DFT results

r2SCAN on HSE06 geometries gives Pb on Zr's site in monoclinic ZrO2 (space group P21/c) (charge +1, spin 1/2, about C1 symmetry, nucleus: O with 2 Zr at 2.07 to 2.18 Å and 1 Pb at 2.11 Å, 3.03 Å from the atom with the most spin) an e²qQ/h for ¹⁷O of -5.03 MHz and a spin density integrated over the atom's Voronoi cell of 0.019 electrons.
harmonic transition-state theory on RPBE//rev-vdW-DF2 gives the reaction TiCp2* → Ti(Cp)* + (Cp)* on Si-terminated C49-TiSi2(021) (axes a < c < b) (remark: the surface itself rearranges) a 200 °C forward rate constant, log10(k/s⁻¹) of 8.1, a 300 °C forward rate constant, log10(k/s⁻¹) of 9.1 and a 400 °C forward rate constant, log10(k/s⁻¹) of 9.9.
PBEsol on HSE06 geometries predicts that Ga on Mg's site next to Ti on Mg's site in MgO (space group Fm-3m) (charge -1, spin 1, about C2v symmetry, nucleus: Ti with 6 O at 2.16 to 2.28 Å, part of the defect and with the most spin) has a spin density integrated over the atom's Voronoi cell of 1.603 electrons.
harmonic transition-state theory on optB88-vdW//rev-vdW-DF2 predicts that the reaction Ir(EtCp)(chd)* + O* → Ir(cyclo[CH2CHCHCHCHCH])(EtCp)* + OH* on Ir(100) (chd: 1,3-cyclohexadiene) (remark: the same calculation in rev-vdW-DF2 missed its lab check on barriers; an adsorbate's ring lies on the surface, and has nearly left its metal; a lower path, on which other bonds change too, may exist) has a log10 of the backward rate constant in site⁻¹ s⁻¹ at 300 °C and unit coverages of -29.1.
r2SCAN+rVV10//rev-vdW-DF2 predicts that Mo(CO)2(NO)* → Mo(CO)2* + NO* on Mo(110) (remark: the same calculation in rev-vdW-DF2 missed its lab check; the barrier may be far too high, as the path may not begin at the reactant's lowest pose; no saddle, as the path falls straight to the products) has a peak energy of the proposed reaction pathway with respect to the adsorbed reactant of 0.65 eV.
HSE06 hybrid DFT predicts that Mg on Al's site next to Mg on Al's site in wurtzite AlN (space group P63mc) (charge -1, spin 1/2, about Cs symmetry, nucleus: Mg with 4 N at 2.00 to 2.07 Å, part of the defect, 2.07 Å from the atom with the most spin) (remark: the isotropic part lacks core polarization) has a ²⁵Mg A-tensor eigenvalue closest to zero of 2.18 MHz, an intermediate-magnitude principal value of the ²⁵Mg hyperfine tensor of 5.74 MHz and a principal value of A(²⁵Mg) with the greatest magnitude of 5.88 MHz.
r2SCAN meta-GGA predicts that an O atom (neighbours Ga at 1.81 Å (which has 4 O), Zn at 1.92 Å (4 O), Ga at 1.95 Å (5 O)) in amorphous Ga-Zn oxide (Ga:Zn = 1:1) (defect-free, quenched sample 4) (remark: not checked against measurements; a learned potential made the glass) has an initial-state O 1s core-level shift (CLS) from the mean O binding energy in the defect-free film of -0.10 eV.
HSE06 hybrid DFT predicts that germanium-site silver in rutile GeO2 (M_tot = 0 μ_B at q = +1, M_tot = 1 μ_B at q = 0, metastable state at q = +1) (remark: such barriers missed their lab check, and real ones can be far lower) has an electron capture barrier from Marcus theory (initial charge state +1) of 1.22 eV, a classical hole capture barrier at charge 0 from the configuration coordinate diagram of 0.00 eV and a Marcus activation energy for hole capture by the defect in charge state 0 of 0.00 eV.
r2SCAN+rVV10//rev-vdW-DF2 gives the reaction 5 MoOCl4(g) + 4 Si2Cl6(g) + 17 H2(g) → Mo5Si3(s) + 5 SiCl4(g) + 24 HCl(g) + 5 H2O(g) (remark: this method missed its lab check, putting depositions too far uphill) a ΔE_el for the reaction of 2.66 eV, a free energy of reaction, ΔG_r, at 200 °C and a partial pressure of 1 bar for each gas of -2.41 eV, a free energy of reaction, ΔG_r, at 300 °C and a partial pressure of 1 bar for each gas of -3.63 eV and a free energy of reaction, ΔG_r, at 400 °C and a partial pressure of 1 bar for each gas of -4.80 eV.
rev-vdW-DF2 predicts that the band of the antisymmetric Mo-O stretch of O bonded to Mo (one mode per cell) at the reacting site after the step O-H* + MoO2Cl2 → O-MoO2Cl* + HCl on Si0.5Ge0.5(100), with OH on each dimer's Si and H on its Ge, on alternate sides of the row (cell covering 1.2 square nanometres) (remark: one random arrangement of the alloy; the product may have lower forms) has an average length of the bonds undergoing the stretching vibration of 1.711 Å.
RPBE//rev-vdW-DF2 gives the surface reaction Co(CO)3(NO)_ads → Co(CO)3_ads + NO_ads at the Co/Si-terminated (110) surface of CoSi2 (remark: this method puts whole depositions too far uphill; a bond is so stretched that an adsorbate may be little more than its pieces; a ligand is bound by another atom than usual) a surface reaction energy ΔE, each adsorbate in its own cell of -0.86 eV.
RPBE//r2SCAN+rVV10 gives the reaction NH3(g) → N(surface) + 3/2 H2(g) on Nb(110) + 3.3 N/nm² (adsorbed on the bare surface) (simulation cell with a 0.92 nm² cross-section parallel to the surface) (remark: r2SCAN+rVV10 missed its lab check) a ΔE_r averaged over coverage from 0 to this value of -1.44 eV.